Simulation summary

[transition-state theory on optB88-vdW//r2SCAN+rVV10] a-HfO2 slab with 6.7 surface OH per nm², reaction O-H* + HfCl4 → O-HfCl3* + HCl at a full inhibitor layer of 1,2-ethanedithiol (bound by ethanedithiol + OH* → C2H5S2* + H2O; 3.3 per nm²), less one molecule per cell,, 1.19 nm² cell, gas at 10 Pa (remark: not checked against measurements; an unconfirmed saddle; one patch of a glass that a learned potential made; with estimated vibrations): activation energy for reaction out of the adsorbed state from the Arrhenius equation at 250 °C = 0.89 eV, log10 of the first-order rate constant for reaction of the adsorbed species, in s⁻¹, at 250 °C = 4.5, log10 of the reaction probability per surface collision at 250 °C = -0.4
[transition-state theory on rev-vdW-DF2//r2SCAN+rVV10] clean TiN(100) surface, reaction RuO4 → RuO3* + O* at a full inhibitor layer of 2,2,6,6-tetramethyl-3,5-heptanedione (enol) (bound by Hthd → C11H19O2* + ½ H2; 1.7 per nm²), less one molecule per cell,, 1.78 nm² cell, gas at 10 Pa (remark: not checked against measurements; from a constrained structure, not a true saddle; its electronic state is in doubt; other bonds change too; with estimated vibrations): log10 of the reverse rate constant in s⁻¹ at 250 °C = -1.5, log10 of the reaction probability per surface collision at 250 °C = 0.0
[r2SCAN+rVV10] amorphous SiO2 with 4.1 OH per nm², reaction O-H* + Al(iBu)3 → O-Al(iBu)2* + isobutane (Al(iBu)3 = triisobutylaluminium) at a full inhibitor layer of (dimethylamino)trimethylsilane (bound by SiMe3(NMe2) + H* → SiC3H9* + C2H7N; 2.8 per nm²), 1.45 nm² cell (remark: one patch of a glass that a learned potential made; the slab has a lower form): reacting H···C separation at the transition state = 1.56 Å, reacting Al···O separation at the transition state = 1.97 Å, reacting O···H separation at the transition state = 1.17 Å, reacting Al···C separation at the transition state = 2.09 Å